DFT results

| Crystal | System | Method | Remark | Result |
|---|---|---|---|---|
| amorphous InGaZnO4 of low density (4.75 g/cm³) | Zn atom (bonded to 4 O at 1.87 to 2.11 Å), defect-free, quenched sample 3 | HSE06 on r2SCAN geometries | such values missed their lab check; a learned potential made the glass | electric quadrupole interaction constant C_Q(⁶⁷Zn) -29.3 MHz |
| amorphous indium-zinc oxide (1:3 In:Zn) | Zn atom (bonded to 5 O at 1.95 to 2.45 Å), sample 2, generated by quenching, no defect introduced | HSE06 on r2SCAN geometries | such values missed their lab check; a learned potential made the glass | electric quadrupole interaction constant C_Q(⁶⁷Zn) -22.8 MHz |
| non-crystalline In–Ga–Zn oxide with [In]:[Ga]:[Zn] = 1:1:4 | Zn atom (bonded to 4 O at 1.89 to 2.13 Å), sample 1, generated by quenching, no defect introduced | DFT (r2SCAN) | such values missed their lab check; a learned potential made the glass; the sign means little, as η is near 1 | electric quadrupole interaction constant C_Q(⁶⁷Zn) -23.8 MHz; EFG tensor asymmetry 0.94 |
| non-crystalline In–Ga–Zn oxide with [In]:[Ga]:[Zn] = 2:1:2 | Zn atom (bonded to 3 O; to 4 O without the defect; 1.51 Å from the defect) at an O vacancy (charge 0; the missing O was bonded to 1 In and 3 Zn; nearest metals Zn at 1.5 Å, Zn at 1.6 Å, In at 2.0 Å, Zn at 3.1 Å and Ga at 3.6 Å) | LAK on r2SCAN geometries | such values missed their lab check; a learned potential made the glass | electric quadrupole interaction constant C_Q(⁶⁷Zn) 17.0 MHz |
| amorphous gallium-zinc oxide (2:1 Ga:Zn) | Zn atom (bonded to 4 O; 2.76 Å from the defect) at an O vacancy (charge 0; the missing O was bonded to 1 Ga and 2 Zn; nearest metals Zn at 1.3 Å, Ga at 1.8 Å, Zn at 2.8 Å, Ga at 3.0 Å and Zn at 3.1 Å) | LAK on r2SCAN geometries | such values missed their lab check; a learned potential made the glass; includes a lasting rearrangement of the glass | electric quadrupole interaction constant C_Q(⁶⁷Zn) -33.2 MHz |
| amorphous In-Ga-Zn oxide (In:Ga:Zn = 1:3:6) | Zn atom (bonded to 3 O and 1 H; to 4 O without the defect; 1.95 Å from the defect) at an O vacancy holding one H (charge -1; as H on metal; the missing O was bonded to 1 Ga and 3 Zn; nearest metals Ga at 1.8 Å, Zn at 1.9 Å, Zn at 2.2 Å, Zn at 2.6 Å and Zn at 3.3 Å) | HSE06 on r2SCAN geometries | such values missed their lab check; a learned potential made the glass; metals trap two of the electrons, and in HSE06 such forms are almost never as stable as charge +1 | electric quadrupole interaction constant C_Q(⁶⁷Zn) 32.1 MHz |